formula  symmetry  system  method  result
alpha-sodium vanadium trioxide(110) surface  C2/c, no. 15  13.8 Å thick layer  hybrid DFT (HSE06)  ionisation energy 8.06 eV
Pt2CuZn  R-3m  -  MACE-MPA-0 (machine-learned potential)  incompressibility 182 GPa